DFT results

According to r²SCAN, regular network O atom close to the interface of amorphous SiO2 on amorphous InGaZnO4 (5.6 Å into the amorphous SiO2 from interface 2, total charge +1, reaction: among the atoms of O-H, a step that breaks O-H and forms O-H) (remark: one path at one site in one model; the end is hardly a minimum; not checked against measurements) has an E_FS − E_IS of 0.44 eV.